DFT results

Formula; System; Theory; Remark; Result
bilayer of GaSe-type GaInS2 (S-Ga-In-S from the bottom) on HfSe2 in AbC CaaC stacking; bottom-up stacking notation, uppercase anions, strained into a commensurate 1×1 cell; HSE06-D3(BJ) on r2SCAN+rVV10 geometries; "not checked against measurements; sensitive to the layer spacing, which this method didn't relax"; energy relative to AbC AbbA stacking 121.46 meV per unit cell
parallel bilayer of GaSe-type AlS on HfS2 midway between AbC AbbA and AbC BccB stacking; bottom-up stacking notation, uppercase anions, strained into a commensurate 1×1 cell; optB86b-vdW; not checked against measurements; "energy relative to AbC AbbA stacking 19.43 meV per unit cell; interlayer separation measured between the facing planes of atoms 3.181 Å; out-of-plane potential difference (top minus bottom, in vacuum) 69.8 mV"